Computed values

Formula & Functional & Remark & Calculated insulator gap [eV] \\
\hline
amorphous Hf0.5Ta0.5O1.93N0.21 on 4H-SiC & dielectric-dependent PBE0 & a learned potential made the glass & 4.91 \\